PBEsol run on CaCu₂La₂O₆ (I4/mmm) finished: elastic constant C33 = 228.3 GPa, elastic constant C44 = 50.69 GPa, Poisson's ratio ν_H in the Hill approximation = 0.295, longitudinal sound velocity v_l (polycrystalline) = 6.050 km/s, speed of sound (shear waves, polycrystal) = 3.261 km/s, Debye temperature Θ_D from the average sound velocity = 467.0 K
r²SCAN run on Co4Ga3Ge (P4/mmm), (110) surface, 6.0 Å film (remark: doubtful) finished: surface energy per unit area = 1.4 J m-2
optB88-vdW run on HfSn2Pt2S10 (P3m1), Sb substituting for Sn (site 1 of 2), 1 in 6 (remark: doubtful: it includes the strain energy of another functional's geometry) finished: ΔE_sub = 0.9 eV
HSE06+D3(BJ) run on NbWMo2Te8 (Pm), Sb substituting for Te (site 7 of 8), 1 in 32 (remark: doubtful: it includes the strain energy of another functional's geometry) finished: ΔE_sub = 0.8 eV
HSE06 run on CsRbMgCrH6 (P3m1) finished: calculated energy gap = 2.0 eV
HSE06+D3 run on AuSbS2 (P-1), neutral S vacancy (site 1 of 2), 32-atom cell finished: calculated widest DOS gap near the Fermi level E_F = 1.452 eV, calculated occupied-unoccupied gap = 1.452 eV
PBEsol run on TaPt (P4/nmm), (110) surface, 7.1 Å film (remark: doubtful) finished: electronic DOS in a window of about ±0.2 eV centered on the Fermi energy = 0.744 states/eV per atom
HSE06 run on Sc4FeRh3 (I4/mmm), (100) surface, 11.2 Å film (remark: doubtful: it includes the strain energy of another functional's geometry) finished: surface energy per unit area = 1.6 J m-2